Q: What does HISS give for Zr₅C₂N₃ (space group P6̄m2) (fixed Nb₅C₂N₃ cell)?
A: The computed band gap is 0.00 eV.